r2SCAN+U predicts that calcium manganese diphosphate (P-1) has a splitting between the top valence band and the next same-spin band of 0.01 eV.

r2SCAN+rVV10 predicts that AgGeF6 (C2/m) has a splitting between the top valence band and the next same-spin band of 0.45 eV.

r2SCAN+rVV10 gives KPu2Br5 (Immm) a splitting between the top valence band and the next same-spin band of 0.00 eV.

r2SCAN predicts that SnRuSbO6 (P4_2nm) has a splitting between the top valence band and the next same-spin band of 0.00 eV.

r2SCAN+rVV10 gives Rb2ReBr5Cl (I4mm) a splitting between the top valence band and the next same-spin band of 0.18 eV.

r2SCAN+U gives BaCoF5 (C2/m) a splitting between the top valence band and the next same-spin band of 0.23 eV.

r2SCAN gives K2HgF5 (C2/c) a splitting between the top valence band and the next same-spin band of 0.21 eV.

r2SCAN+rVV10 gives KPuSn2Br8 (P2/m) a splitting between the top valence band and the next same-spin band of 0.13 eV and an energy distance to the opposite-spin VBM of 0.56 eV.

r2SCAN+U gives olivine-type lithium iron(II) arsenate a splitting between the top valence band and the next same-spin band of 0.00 eV.

r2SCAN+U predicts that Cs3FeO4 (Imm2) has a splitting between the top valence band and the next same-spin band of 0.89 eV.

r2SCAN+rVV10 predicts that PdNbI6 (C2/m) has a splitting between the top valence band and the next same-spin band of 0.22 eV.

r2SCAN predicts that Sr2BiMnS5 (Cmc2_1) has a splitting between the top valence band and the next same-spin band of 0.00 eV.

r2SCAN+rVV10 predicts that C12H20Cl2CuN4O12 (P-1) has a splitting between the top valence band and the next same-spin band of 0.82 eV and an energy distance to the opposite-spin VBM of 0.52 eV.

r2SCAN+rVV10 predicts that USe2Br2 (P-1) has a splitting between the top valence band and the next same-spin band of 0.00 eV.

r2SCAN gives MnPt2O6 (P-31m) a splitting between the top valence band and the next same-spin band of 0.00 eV.

r2SCAN+U gives Rb2CuFeCl6 (Fm-3m) a splitting between the top valence band and the next same-spin band of 0.22 eV.

r2SCAN+U predicts that Ac2NiOsO8 (P-1) has a splitting between the top valence band and the next same-spin band of 0.50 eV.

r2SCAN predicts that Ba2Cu2PuS5 (C2/m) has a splitting between the top valence band and the next same-spin band of 0.01 eV.

r2SCAN gives cupric chromate (C2/c) a splitting between the top valence band and the next same-spin band of 0.21 eV.

r2SCAN gives Np2H2SeS (P-3m1) a splitting between the top valence band and the next same-spin band of 0.00 eV.

r2SCAN gives SCOC (I4/mmm) a splitting between the top valence band and the next same-spin band of 0.87 eV.

r2SCAN+U gives Fr2VOF4·H2O (C2/c) a splitting between the top valence band and the next same-spin band of 0.00 eV and an energy distance to the opposite-spin VBM of 2.52 eV.

r2SCAN+U+rVV10 gives CuMnBr3 (P2_1/m) a splitting between the top valence band and the next same-spin band of 0.01 eV.

r2SCAN+U predicts that CoFeGe2O6 (C2/c) has a splitting between the top valence band and the next same-spin band of 0.15 eV.